diamond cubic Si [Fd-3m], interstitial C next to interstitial H, in its lowest form at each charge / HSE06 (remark: a charge isn't stable at this strain) / change in formation energy at +2% biaxial strain in the (001) plane in the most favourable orientation (charge -1, Fermi level at the valence band top): -462 meV